Calculated properties

Cd2MgSeTe2 (Imm2, orthorhombic); DFT-r2SCAN; formation enthalpy -0.81 eV/atom
Zr4GaGeC2 (P-6m2); MS-B86bl; density of states N(E) averaged over approximately E_F ± 0.2 eV 0.334 states/eV per atom
ordered PbGe0.5Sn0.5 (P3m1, trigonal); DFT (LDA); softest optical mode frequency at q = 0 (negative if unstable) 22.46 cm-1
ordered Al0.75Ga0.25N (P63mc, hexagonal); PET-OMat-S (machine-learned potential); atomic volume 10.9 Å^3/atom